DFT results

[TASK] extra O atom at an interstitial site near the amorphous HfO₂/amorphous InGaZn₄O₇ interface, amorphous InGaZn₄O₇ layer, 1.0 Å away from interface 2, bonded to 2 oxygen when the charge is +2, and to 2 hafnium and 1 zinc when it is -2 (remark: one site in one model; shallow levels aren't counted; includes a wider rearrangement of the stack; the defect moves or rebonds away from this site; its depth differs with its charge): stable charge state q at EF = EV (amorphous InGaZn₄O₇) = 2 e, q at EF = E_CBM of amorphous InGaZn₄O₇ = -2 e